Calculated properties

1. CuBe2CoO4 [I-4, No. 82]: Boltzmann equation in r2SCAN+U (remark: without scattering by spins) κL,max/κL,min at room temperature from the r²SCAN+U phonon BTE 1.09, lattice thermal conductivity along the least conductive direction at room temperature (BTE, r2SCAN+U) 11.60 W m⁻¹ K⁻¹, isotropically averaged lattice contribution to the thermal conductivity at room temperature (DFT+U, r2SCAN functional) 12.3 W m⁻¹ K⁻¹
2. Cu5V2O8 [P21/c, No. 14]: Boltzmann equation in r2SCAN+U (remark: without scattering by spins) κL,max/κL,min at room temperature from the r²SCAN+U phonon BTE 2.30, lattice thermal conductivity along the least conductive direction at room temperature (BTE, r2SCAN+U) 1.12 W m⁻¹ K⁻¹, isotropically averaged lattice contribution to the thermal conductivity at room temperature (DFT+U, r2SCAN functional) 1.83 W m⁻¹ K⁻¹
3. Ga4V2O9 [P-3c1, No. 165]: Boltzmann equation in r2SCAN+U (remark: without scattering by spins) κL,max/κL,min at room temperature from the r²SCAN+U phonon BTE 1.63, lattice thermal conductivity along the least conductive direction at room temperature (BTE, r2SCAN+U) 4.78 W m⁻¹ K⁻¹, isotropically averaged lattice contribution to the thermal conductivity at room temperature (DFT+U, r2SCAN functional) 5.78 W m⁻¹ K⁻¹
4. Ba3CdCo2O6 [Pnma, No. 62]: Boltzmann equation in r2SCAN+U (remark: without scattering by spins) κL,max/κL,min at room temperature from the r²SCAN+U phonon BTE 1.46, lattice thermal conductivity along the least conductive direction at room temperature (BTE, r2SCAN+U) 1.30 W m⁻¹ K⁻¹, isotropically averaged lattice contribution to the thermal conductivity at room temperature (DFT+U, r2SCAN functional) 1.68 W m⁻¹ K⁻¹
5. V2SiO5 [Fddd, No. 70]: Boltzmann equation in r2SCAN+U (remark: without scattering by spins) κL,max/κL,min at room temperature from the r²SCAN+U phonon BTE 2.47, lattice thermal conductivity along the least conductive direction at room temperature (BTE, r2SCAN+U) 6.87 W m⁻¹ K⁻¹, isotropically averaged lattice contribution to the thermal conductivity at room temperature (DFT+U, r2SCAN functional) 13.2 W m⁻¹ K⁻¹
6. La7Mo7O30 [P-1, No. 2]: Boltzmann equation in r2SCAN+U (remark: without scattering by spins) κL,max/κL,min at room temperature from the r²SCAN+U phonon BTE 1.30, lattice thermal conductivity along the least conductive direction at room temperature (BTE, r2SCAN+U) 1.64 W m⁻¹ K⁻¹, isotropically averaged lattice contribution to the thermal conductivity at room temperature (DFT+U, r2SCAN functional) 1.88 W m⁻¹ K⁻¹
7. WMo2O6 [Pbcn, No. 60]: Boltzmann equation in r2SCAN+U (remark: without scattering by spins) κL,max/κL,min at room temperature from the r²SCAN+U phonon BTE 1.48, lattice thermal conductivity along the least conductive direction at room temperature (BTE, r2SCAN+U) 14.02 W m⁻¹ K⁻¹, isotropically averaged lattice contribution to the thermal conductivity at room temperature (DFT+U, r2SCAN functional) 18.0 W m⁻¹ K⁻¹
8. stranskiite (CuZn2(AsO4)2): Boltzmann equation in r2SCAN+U (remark: without scattering by spins) κL,max/κL,min at room temperature from the r²SCAN+U phonon BTE 2.05, lattice thermal conductivity along the least conductive direction at room temperature (BTE, r2SCAN+U) 3.70 W m⁻¹ K⁻¹, orientation-averaged phonon thermal conductivity at room temperature from r²SCAN+U Boltzmann transport calculations 5.80 W m⁻¹ K⁻¹
9. NiSnO3 [R-3]: Boltzmann equation in r2SCAN+U (remark: without scattering by spins) κL,max/κL,min at room temperature from the r²SCAN+U phonon BTE 1.06, lowest directional κL at room temperature (r²SCAN+U) 13.7 W m⁻¹ K⁻¹, orientation-averaged phonon thermal conductivity at room temperature from r²SCAN+U Boltzmann transport calculations 13.98 W m⁻¹ K⁻¹
10. CaVO2 [R-3m, No. 166]: Boltzmann equation in r2SCAN+U (remark: without scattering by spins) κL,max/κL,min at room temperature from the r²SCAN+U phonon BTE 1.23, lattice thermal conductivity along the least conductive direction at room temperature (BTE, r2SCAN+U) 26.99 W m⁻¹ K⁻¹, isotropically averaged lattice contribution to the thermal conductivity at room temperature (DFT+U, r2SCAN functional) 31.05 W m⁻¹ K⁻¹